Task: estimate the SevenNet-l3i5+D3(BJ) (machine-learned potential) result for Rb3Ag2I5 (Immm, no. 71).
Answer: heat of formation -1.2 eV/atom

Q: What does DFT (PBEsol) give for HfNb2WP4 (Pmm2)?
A: The heat of formation is -1.0 eV/atom.

Task: estimate the DFT (PBEsol) result for ScWN3 (Pm).
Answer: heat of formation -1.0 eV/atom

Q: What does optPBE-vdW give for In3GaP2Sb2 (Pmm2, no. 25)?
A: The heat of formation is -0.1 eV/atom.

Q: What does r²SCAN+SOC give for Ba3Hf3Sb2P4 (P-1, no. 2) (remark: doubtful: it includes the strain energy of another functional's geometry)?
A: The heat of formation is -1.2 eV/atom.

Q: What does PET-OMat-S (machine-learned potential) give for In7PAs6 (R3m)?
A: The heat of formation is -0.2 eV/atom.

Task: estimate the r2SCAN meta-GGA result for PtGe2 (Fm-3m).
Answer: heat of formation -0.3 eV/atom

Task: estimate the MACE-MPA-0 (machine-learned potential) result for WTaNbAl9 (Fmm2).
Answer: heat of formation -0.3 eV/atom

Q: What does DFT-LDA give for AuGa5 (P-62m, no. 189)?
A: The heat of formation is 0.0 eV/atom.

Task: estimate the r2SCAN meta-GGA result for ZrSnGe2O8 (Imm2).
Answer: heat of formation -2.2 eV/atom

Q: What does DFT (PBEsol) give for SnGeSeTe (Pm, no. 6)?
A: The heat of formation is -0.2 eV/atom.

Task: estimate the HSE06 hybrid DFT result for BaCaOTe (P6_3mc, no. 186).
Answer: heat of formation -2.2 eV/atom

Q: What does DFT (PBEsol) give for HfRh3B (Pm-3m, no. 221)?
A: The heat of formation is -0.8 eV/atom.

Task: estimate the r2SCAN meta-GGA result for PtNi3Ge2 (P4mm, no. 99).
Answer: heat of formation -0.3 eV/atom

Q: What does DFT-LDA give for MgCd2CoO4 (R3m, no. 160) (remark: not the ground state; doubtful: it includes the strain energy of another functional's geometry)?
A: The heat of formation is -1.3 eV/atom.

Q: What does SevenNet-0 (machine-learned potential) give for ScCo3Al2 (P4/mmm, no. 123)?
A: The heat of formation is -0.5 eV/atom.

Q: What does r²SCAN+rVV10 give for ScTiFe4 (F-43m, no. 216) (remark: doubtful)?
A: The heat of formation is -0.2 eV/atom.

Q: What does WC give for BaMg2As2 (Fddd, no. 70) (remark: doubtful: it includes the strain energy of another functional's geometry)?
A: The heat of formation is -0.9 eV/atom.

Q: What does DFT (PBEsol) give for Al3GaP2Sb2 (Pm, no. 6)?
A: The heat of formation is -0.3 eV/atom.

Q: What does r2SCAN meta-GGA give for BaNiGa (P-6m2, no. 187)?
A: The heat of formation is -0.2 eV/atom.

Task: estimate the r2SCAN meta-GGA result for Al6NP5 (P3m1, no. 156).
Answer: heat of formation -0.7 eV/atom

Task: estimate the DFT (PBEsol) result for Ti2V2N3 (C2/m, no. 12).
Answer: heat of formation -1.5 eV/atom

Task: estimate the HSE06 hybrid DFT result for NbVS5 (Pnma, no. 62).
Answer: heat of formation -0.6 eV/atom

Q: What does AM05 give for BaCuAl2 (R-3m)?
A: The heat of formation is -0.2 eV/atom.

Task: estimate the r2SCAN meta-GGA result for HfRh2Cu (P4/mmm, no. 123).
Answer: heat of formation -0.7 eV/atom

Task: estimate the r2SCAN meta-GGA result for BaCa2MgSi2O8 (P-3, no. 147).
Answer: heat of formation -3.3 eV/atom

Q: What does PET-OMAD-S (machine-learned potential) give for Hg2GePbBi4 (I-4, no. 82)?
A: The heat of formation is 0.2 eV/atom.

Task: estimate the HSE06 hybrid DFT result for Ba2InO3F (P4/nmm, no. 129).
Answer: heat of formation -2.6 eV/atom

Q: What does r²SCAN+SOC give for Mg2Zn2STe2Se (Pm, no. 6)?
A: The heat of formation is -1.0 eV/atom.

Task: estimate the DFT-LDA result for HfTiIr2Ag2Ga2 (P-4m2) (remark: doubtful: it includes the strain energy of another functional's geometry).
Answer: heat of formation -0.4 eV/atom

Q: What does PET-OMAD-S (machine-learned potential) give for KNaCdS2 (I-4m2, no. 119)?
A: The heat of formation is -0.9 eV/atom.

Q: What does vdW-DF-cx give for AlTiZnGa (Pmmm, no. 47)?
A: The heat of formation is -0.5 eV/atom.